Computed values

Ni2GeSi (P21/m) by DFT (PBEsol) -> shortest Si–neighbor distance in the first coordination shell 2.265 Å, d_max from Si to its first coordination shell 2.384 Å